Formula	Space group	System	lab value	Method	Remark	Result
α-Al$_2$O$_3$	-	W interstitial ($\mathrm{W_{i}}$), net spin 0 μB at charge +6 and 1 μB at charge +5, in a metastable form at charge +5	-	DD-r2SCAN	the same atoms are lower as another defect; one charge is never the lowest (negative U); an unsure charge correction	transition level above valence band (+6/+5) 1.03 eV; transition level below conduction band (+6/+5) 9.12 eV
beta-Si$_3$N$_4$	-	Y-for-Si substitution (YSi)	-	G0W0 from r2SCAN + r2SCAN relaxation energies	the carriers may be the host's own; a charge may not be stable; an unsure finite-size correction; less sure for a partly filled d or f shell; the host's gap may be too narrow; not converged with the cell's size; not checked against measurements	transition level above valence band (-1/-3) 6.20 eV
monoclinic Ga$_2$O$_3$	-	defect pair of a Hf-for-Ga substitution and a missing Ga atom (HfGa–VGa), on the Ga site with 4 O neighbours at a mean 1.84 Å and the Ga site with 4 O neighbours at a mean 1.84 Å, net spin 1 μB at charge +1 and 2 μB at charge 0, in a metastable form at charge +1	-	HSE06 hybrid DFT	it has rearranged away from the named sites; one charge is never the lowest (negative U); may be a broken-symmetry spin state; its two charges lie on unlike sites	transition level above valence band (+1/0) 0.36 eV; transition level below conduction band (+1/0) 3.85 eV
an extra Co atom in phosphosilicate glass with one P to eight Si	-	mean over cells' lowest sites	-	r2SCAN meta-GGA	not checked against measurements; the glass is a bond-switching model	transition level above valence band (+2/+1) 2.00 eV; transition level above valence band (+1/0) 3.40 eV; transition level above valence band (0/-1) 4.26 eV
ordered Sc$_{0.125}$Al$_{0.875}$N	Cm, monoclinic	Pd-for-Al substitution (PdAl), an ordered alloy, on the 2a site with 4 N neighbours at a mean 1.91 Å	-	DD-RSH-CAM	less sure for a partly filled d or f shell	transition level above valence band (-1/-2) 3.65 eV; transition level below conduction band (-1/-2) 2.35 eV; transition level above valence band (-2/-3) 4.99 eV; transition level below conduction band (-2/-3) 1.02 eV
Pb substituting for Se in free-standing monolayer 2H-MoSe$_2$	-	-	-	HSE06 hybrid DFT	such values missed their lab check	transition level above valence band (+1/0) 0.28 eV; transition level below conduction band (+1/0) 1.69 eV; transition level relative to the vacuum level (+1/0) -5.44 eV; transition level above valence band (0/-1) 1.43 eV; transition level below conduction band (0/-1) 0.55 eV; transition level relative to the vacuum level (0/-1) -4.29 eV
ZnO (zinc oxide)	-	Pt-for-Zn substitution (PtZn), in its lowest form at each charge	-	HSE06 hybrid DFT	the spin is unsure; not checked against measurements	transition level above valence band (+1/0) 1.82 eV; pressure coefficient of the transition level's height above the valence band (+1/0) -2 meV/GPa; pressure coefficient of the transition level's depth below the conduction band (+1/0) 18 meV/GPa
an extra Ni atom in amorphous Y2Si2O7	-	mean over cells' lowest sites	-	r2SCAN meta-GGA	not checked against measurements; a learned potential made the glass	transition level above valence band (+3/+2) 0.24 eV; transition level above valence band (+2/+1) 2.36 eV; transition level above valence band (+1/0) 3.00 eV; transition level above valence band (0/-1) 3.47 eV
alpha-TeO$_2$	P4$_1$2$_1$2, tetragonal	Pd interstitial ($\mathrm{Pd_{i}}$)	-	G0W0 from r2SCAN + r2SCAN relaxation energies	a lower state may be missing; less sure for a partly filled d or f shell; the host's gap may be too narrow; not converged with the cell's size; not checked against measurements	transition level above valence band (+2/+1) 2.03 eV; transition level above valence band (+1/0) 2.33 eV
GaAs (gallium arsenide)	-	defect pair of a Te-for-As substitution and a missing Ga atom (TeAs–VGa), net spin 1 μB at charge -1 and 0 μB at charge -2	-	HISS	this method missed its lab check	transition level above valence band (-1/-2) 0.70 eV; transition level below conduction band (-1/-2) 1.01 eV
Ni atom dissolved interstitially in amorphous SiBCN with 8% H content	-	mean over cells' lowest sites	-	r2SCAN+rVV10 on r2SCAN geometries	not checked against measurements; the glass is a bond-switching model; the guest binds to a flaw of the glass in some cells	transition level above valence band (0/-1) 1.97 eV
luzonite-type Ga$_{0.75}$Al$_{0.25}$As	-	Au-for-Al substitution (AuAl), an ordered alloy	-	G0W0 from r2SCAN + r2SCAN relaxation energies	spin-orbit coupling matters here, and is left out; less sure for a partly filled d or f shell; not converged with the cell's size; not checked against measurements	transition level above valence band (-1/-2) 0.89 eV
ordered Ga$_{0.25}$Al$_{0.75}$P	P$\bar{4}$3m, cubic	C-for-Ga substitution (CGa), an ordered alloy	-	r2SCAN with HSE06 band edges	a charge may not be stable; this method missed its lab check	transition level above valence band (+1/0) 1.62 eV; transition level below conduction band (+1/0) 0.68 eV; transition level above valence band (0/-1) 1.78 eV; transition level below conduction band (0/-1) 0.52 eV
Ge	-	N–vacancy pair (NGe–VGe), in its lowest form at each charge	-	r2SCAN meta-GGA	the spin is unsure	transition level above valence band (-1/-2) 0.29 eV; pressure coefficient of the transition level's height above the valence band (-1/-2) -2 meV/GPa; pressure coefficient of the transition level's depth below the conduction band (-1/-2) 49 meV/GPa
GaP (gallium phosphide)	-	Ti-for-Ga substitution (TiGa), net spin 1 μB at charge 0 and 2 μB at charge -1	GaP (F-43m): defect level below the conduction band 0.5 eV (for Ti, acceptor, substitutional, DLTS and DLOS), defect level below the conduction band 0.5 eV (for Ti, acceptor)	HSE06 hybrid DFT	-	transition level above valence band (0/-1) 1.54 eV; transition level below conduction band (0/-1) 0.72 eV
extra La atom in porous organosilicate glass (SiCOH) with two methyl groups to three Si	-	mean over cells' lowest sites	-	r2SCAN meta-GGA	not checked against measurements; the glass is a bond-switching model	transition level above valence band (+2/+1) 1.59 eV; transition level above valence band (+1/0) 4.82 eV
InP (indium phosphide)	-	Bi-for-In substitution (BiIn), net spin 1 μB at charge +1 and 0 μB at charge 0	-	HISS	this method missed its lab check	transition level above valence band (+1/0) 0.95 eV; transition level below conduction band (+1/0) 0.78 eV
Al$_7$BN$_8$	Cm, monoclinic	Fe interstitial ($\mathrm{Fe_{i}}$), an ordered alloy	-	HSE06 hybrid DFT	a lower state may be missing; less sure for a partly filled d or f shell; the host's gap may be too narrow; this method missed its lab check	transition level above valence band (+3/+2) 0.91 eV; transition level below conduction band (+3/+2) 4.13 eV; transition level above valence band (+2/+1) 1.72 eV; transition level below conduction band (+2/+1) 3.32 eV; transition level above valence band (+1/0) 2.99 eV; transition level below conduction band (+1/0) 2.05 eV
GaN (gallium nitride)	-	defect pair of a P-for-N substitution and a missing Ga atom (PN–VGa), net spin 1 μB at charge 0 and 0 μB at charge -1	-	HISS	the same atoms are lower as another defect; it has rearranged away from the named sites; this method missed its lab check	transition level above valence band (0/-1) 3.70 eV; transition level below conduction band (0/-1) 0.36 eV
ordered Mg$_{0.25}$Zn$_{0.75}$Se	P$\bar{4}$3m, cubic	C-for-Zn substitution (CZn), an ordered alloy	-	r2SCAN with HSE06 band edges	the host's gap may be too narrow	transition level above valence band (+2/+1) 0.82 eV; transition level below conduction band (+2/+1) 1.82 eV; transition level above valence band (+1/0) 1.38 eV; transition level below conduction band (+1/0) 1.26 eV; transition level above valence band (0/-1) 1.88 eV; transition level below conduction band (0/-1) 0.76 eV
rhombohedral LaAlO$_3$	R$\bar{3}$c, rhombohedral	As-for-La substitution (AsLa)	-	r2SCAN with HSE06 band edges	r2SCAN misplaces the host's 4f levels; the host's gap may be too narrow	transition level above valence band (+2/0) 0.83 eV; transition level below conduction band (+2/0) 4.48 eV; transition level above valence band (0/-1) 3.97 eV; transition level below conduction band (0/-1) 1.35 eV; transition level above valence band (-1/-2) 4.55 eV; transition level below conduction band (-1/-2) 0.77 eV
wurtzite AlN	P63mc	Ir on Al's site, net spin 2 μB at charge 0 and 3 μB at charge -1	-	HISS	this method missed its lab check	transition level above valence band (0/-1) 3.56 eV; transition level below conduction band (0/-1) 3.06 eV
rutile SnO$_2$	P4$_2$/mnm, tetragonal	Ni-for-Sn substitution (NiSn), net spin 0 μB at charge 0 and 1 μB at charge -1, in a metastable form at charge -1	-	HSE06 hybrid DFT	-	transition level above valence band (0/-1) 1.31 eV; transition level below conduction band (0/-1) 1.55 eV
zinc-blende ZnS	F$\bar{4}$3m, cubic	Bi-for-Zn substitution (BiZn)	-	DD-RSH-CAM	spin-orbit coupling matters here, and is left out	transition level above valence band (+1/0) 2.86 eV; transition level below conduction band (+1/0) 1.24 eV; transition level above valence band (0/-1) 3.49 eV; transition level below conduction band (0/-1) 0.61 eV